Computed values

According to MS1, orthorhombic AsIn2O8W in #65 (on the lattice of WIn2SbO8) has a N(E) within ~0.4 eV of EF of 0.102 states/eV per atom.